DFT results

Task: estimate the r2SCAN meta-GGA result for In on Hf's site near the interface of amorphous HfO2 on amorphous InGa3Zn2O8 (1.8 Å into the amorphous HfO2 from interface 1, at a site bonded to 6 O) (remark: one site in one model; involves a charge at which the stack's own anions bond to each other; the same calculation in HSE06 missed its lab check).
Answer: U_eff (q = 0) -0.52 eV

Task: estimate the HSE06-D3(BJ)//r2SCAN+rVV10 result for the etch step (*Ge)2GeF2 + HF(g) + HF(g) → (*Ge)GeF3 + *GeH + HF(g) (HF breaking the Ge-Ge back bond, with a second HF as the proton's relay; once the site has reacted with 1 HF) on Ge(111) surface with each topmost Ge atom bonded to one H atom (supercell cross-section 1.25 nm²) (remark: its k-points omit Γ, so the gap may be too wide).
Answer: lowest unoccupied eigenvalue of the reacted slab, referenced to the vacuum level, with no gas-phase products present -3.79 eV